Q: What does DFT-PBEsol give for Ta9MoNb2C6 [#8] (two solute atoms near each other)?
A: The D(E) averaged from about 0.4 eV below to about 0.4 eV above EF is 0.353 states/eV per atom.

Q: What does DFT-PBEsol give for a substitutional Ga impurity at the Al site in ZrCo2Al [#225] (1 out of 8)?
A: The D(E) averaged from about 0.4 eV below to about 0.4 eV above EF is 0.590 states/eV per atom, the spin polarization near EF is 33.87 %, the net spin magnetic moment per cell is 7.84 Bohr magnetons and the largest local spin magnetic moment μ_spin is 0.577 Bohr magnetons.

Q: What does rVV10 give for a substitutional Br impurity at the S site (site 2 of 5) in Hf4S5Se2Te [#8] (1 out of 20)?
A: The D(E) averaged from about 0.4 eV below to about 0.4 eV above EF is 0.252 states/eV per atom.

Task: estimate the DFT-r2SCAN result for ordered Hf2In0.5Ga0.5 [#124].
Answer: D(E) averaged from about 0.4 eV below to about 0.4 eV above EF 0.940 states/eV per atom

Task: estimate the DFT-r2SCAN result for Mg2ScZn [I4/mmm].
Answer: D(E) averaged from about 0.4 eV below to about 0.4 eV above EF 0.477 states/eV per atom

Task: estimate the DFT (LDA) result for a substitutional Zn impurity at the Fe site in YFeC [#131] (1 out of 8).
Answer: D(E) averaged from about 0.4 eV below to about 0.4 eV above EF 0.793 states/eV per atom, spin polarization near EF -41.00 %, net spin magnetic moment per cell 7.989 Bohr magnetons and largest local spin magnetic moment μ_spin 1.618 Bohr magnetons

Q: What does r2SCAN+SOC give for a substitutional Sb impurity at the As site in Sc4GeAsTe2 [#10] (1 out of 4)?
A: The D(E) averaged from about 0.4 eV below to about 0.4 eV above EF is 0.346 states/eV per atom.

Q: What does DFT-r2SCAN give for Sc substituting for Ti in TiBi4 [C2/c] (1 in 6)?
A: The D(E) averaged from about 0.4 eV below to about 0.4 eV above EF is 0.643 states/eV per atom.

Q: What does DFT-HSE06 give for a neutral missing In atom (site 2 of 2) in Zn3In2Ge3N8 [#35] (supercell size: 32 atoms)?
A: The D(E) averaged from about 0.4 eV below to about 0.4 eV above EF is 0.147 states/eV per atom.

Task: estimate the DFT-r2SCAN result for Fe4Al3Ge [#123] (remark: doubtful: the cells may be in different spin or electronic states, so their differences needn't come from the stated change).
Answer: D(E) averaged from about 0.4 eV below to about 0.4 eV above EF 0.888 states/eV per atom, spin polarization near EF -49.80 % and largest local spin magnetic moment μ_spin 1.012 Bohr magnetons

Task: estimate the rev-vdW-DF2 result for ScRhGaAl4 [#123].
Answer: D(E) averaged from about 0.4 eV below to about 0.4 eV above EF 0.292 states/eV per atom

Task: estimate the DFT-PBEsol result for a substitutional Cd impurity at the Mg site in MgCuIn4 [#140] (1 out of 4).
Answer: D(E) averaged from about 0.4 eV below to about 0.4 eV above EF 0.308 states/eV per atom

Task: estimate the DFT-PBEsol result for Zr3Co2PdAl3 [#157].
Answer: D(E) averaged from about 0.4 eV below to about 0.4 eV above EF 0.589 states/eV per atom

Task: estimate the DFT-r2SCAN result for a neutral vanadium-on-Mg antisite (site 3 of 3) in Mg6VFeO8 [#123] (supercell size: 32 atoms) (remark: doubtful: the cells may differ in a second way, such as a distortion that only some of them made, so their differences needn't come from the stated change).
Answer: D(E) averaged from about 0.4 eV below to about 0.4 eV above EF 0.190 states/eV per atom and spin polarization near EF 32.12 %

Task: estimate the DFT-r2SCAN result for a substitutional Sn impurity at the Al site in MnAl12 [#204] (1 out of 24).
Answer: D(E) averaged from about 0.4 eV below to about 0.4 eV above EF 0.284 states/eV per atom

Task: estimate the DFT-r2SCAN result for a substitutional Zn impurity at the Cu site in Cu2HgGeS2Te2 [#42] (1 out of 8).
Answer: D(E) averaged from about 0.4 eV below to about 0.4 eV above EF 0.147 states/eV per atom

Q: What does OFR2 give for a neutral missing Rh atom (site 2 of 3) in Sr2Rh4InAs3 [#115] (supercell size: 30 atoms)?
A: The D(E) averaged from about 0.4 eV below to about 0.4 eV above EF is 0.606 states/eV per atom.

Task: estimate the AM05 result for RuFe2Al3 [#123].
Answer: D(E) averaged from about 0.4 eV below to about 0.4 eV above EF 0.890 states/eV per atom, spin polarization near EF -49.97 % and largest local spin magnetic moment μ_spin 1.591 Bohr magnetons

Q: What does DFT-r2SCAN give for PtPdF5 [#15]?
A: The D(E) averaged from about 0.4 eV below to about 0.4 eV above EF is 0.408 states/eV per atom.

Task: estimate the HSE12s result for a neutral Si-on-Ni antisite (next to 8 Ni and 4 Si) in Ni5Ga2Si [#139] (supercell size: 32 atoms).
Answer: D(E) averaged from about 0.4 eV below to about 0.4 eV above EF 0.367 states/eV per atom

Task: estimate the MS0 result for MgLa2Zn4In3 [C222].
Answer: D(E) averaged from about 0.4 eV below to about 0.4 eV above EF 0.371 states/eV per atom

Q: What does DFT-r2SCAN give for Cu substituting for Fe (site 2 of 3) in Fe3Co5Pd2 [P3m1] (11.1% Cu)?
A: The D(E) averaged from about 0.4 eV below to about 0.4 eV above EF is 0.905 states/eV per atom, the spin polarization near EF is -70.64 %, the net spin magnetic moment per cell is 51.02 Bohr magnetons and the largest local spin magnetic moment μ_spin is 2.975 Bohr magnetons.

Q: What does DFT-r2SCAN give for a substitutional Te impurity at the Bi site in CuZnBi [#216] (6.25% Te substitution) (remark: doubtful)?
A: The D(E) averaged from about 0.4 eV below to about 0.4 eV above EF is 0.309 states/eV per atom.

Q: What does DFT-PBEsol give for FePt2Sn4 [#2]?
A: The D(E) averaged from about 0.4 eV below to about 0.4 eV above EF is 0.497 states/eV per atom and the largest local spin magnetic moment μ_spin is 2.290 Bohr magnetons.